First-principles data

| Formula | Space group | System | Functional | Deformation potential constant for holes [eV] |
|---|---|---|---|---|
| ordered Hg0.2Cd0.8Te | R3m | temperature: 600, bands: hse06, carriers: holes, doping: 19 | strained cells' levels (r2SCAN, without spin-orbit coupling) | 2.3 |
| CuZn2GaTe4 | I-42m | - | strained cells' levels (r2SCAN, without spin-orbit coupling) | 2.0 |
| AgGaSnSe4 | I-4 | - | strained cells' levels (r2SCAN, without spin-orbit coupling) | 1.6 |
| Bi2SnSe4 | R-3m | - | strained cells' levels (r2SCAN, without spin-orbit coupling) | 5.3 |
| ZnInON | Pca2_1 | - | strained cells' levels (r2SCAN, without spin-orbit coupling) | 0.9 |
| Sr3SbBr3 | Pm-3m | - | strained cells' levels (r2SCAN, without spin-orbit coupling) | 1.6 |
| InI2 | Pnna | - | strained cells' levels (r2SCAN, without spin-orbit coupling) | 3.7 |
| galenobismutite (PbBi2S4) | - | - | strained cells' levels (r2SCAN, without spin-orbit coupling) | 1.6 |
| CdInSbTe | R3m | - | strained cells' levels (r2SCAN, without spin-orbit coupling) | 2.3 |
| Al4SiC4 | P63mc | - | strained cells' levels (r2SCAN, without spin-orbit coupling) | 3.5 |
| AlSiTe | R-3m | - | strained cells' levels (r2SCAN, without spin-orbit coupling) | 3.9 |
| SrZnOSe | P63mc | temperature: 600, bands: hse06, carriers: holes, doping: 19 | strained cells' levels (r2SCAN, without spin-orbit coupling) | 2.6 |
| AgZnGaS3 | Cm | - | strained cells' levels (r2SCAN, without spin-orbit coupling) | 2.2 |
| ordered CdTe0.2Se0.8 | P3m1 | - | strained cells' levels (r2SCAN, without spin-orbit coupling) | 2.9 |
| AcN | P6_3mc | - | strained cells' levels (r2SCAN, without spin-orbit coupling) | 0.9 |
| TlYP2Se6 | P2_1 | - | strained cells' levels (r2SCAN, without spin-orbit coupling) | 2.6 |
| Cu2BeSnTe4 | I-4 | - | strained cells' levels (r2SCAN, without spin-orbit coupling) | 2.2 |
| LiGe3SbTe5 | R3m | - | strained cells' levels (r2SCAN, without spin-orbit coupling) | 4.0 |
| β-InSe | - | - | strained cells' levels (r2SCAN, without spin-orbit coupling) | 2.7 |
| CaBi2Te4 | R-3m | - | strained cells' levels (r2SCAN, without spin-orbit coupling) | 4.4 |
| CuSe3Br | Pmna | - | strained cells' levels (r2SCAN, without spin-orbit coupling) | 1.3 |
| AlSb | F-43m | - | strained cells' levels (r2SCAN, without spin-orbit coupling) | 2.3 |
| delafossite CuGaO2 | R-3m | - | strained cells' levels (r2SCAN, without spin-orbit coupling) | 2.3 |
| ordered PbSe0.5S0.5 | R-3m | - | strained cells' levels (r2SCAN, without spin-orbit coupling) | 3.9 |
| ZnAlSbTe | Pmn21 | temperature: 600, bands: hse06, carriers: holes, doping: 19 | strained cells' levels (r2SCAN, without spin-orbit coupling) | 2.8 |
| AgCuMgSiTe4 | I-4 | - | strained cells' levels (r2SCAN, without spin-orbit coupling) | 1.5 |
| Ag2InGaTe4 | I-4 | - | strained cells' levels (r2SCAN, without spin-orbit coupling) | 2.7 |
| Bi2SeS2 | R-3m | - | strained cells' levels (r2SCAN, without spin-orbit coupling) | 4.8 |
| Sr2Cu2ZrS5 | C2/m | - | strained cells' levels (r2SCAN, without spin-orbit coupling) | 1.4 |
| Ag2GeSe2S | Cmc2_1 | - | strained cells' levels (r2SCAN, without spin-orbit coupling) | 3.1 |
| Ca3SnSe4 | R-3m | temperature: 600, bands: hse06, carriers: holes, doping: 19 | strained cells' levels (r2SCAN, without spin-orbit coupling) | 1.5 |
| orthorhombic FeSi2 | - | - | strained cells' levels (r2SCAN, without spin-orbit coupling) | 1.8 |